First-principles data

orthorhombic lithium orthogermanate (Li₄GeO₄) [#63] / DFT (PBEsol) / net magnetic moment: 0.0 μB/atom
monoclinic MnPS₄ [#11] / r2SCAN+rVV10 / density: 2.81 g/cm³ / energy above competing phases: 12 meV/atom / cohesive energy: 3.77 eV/atom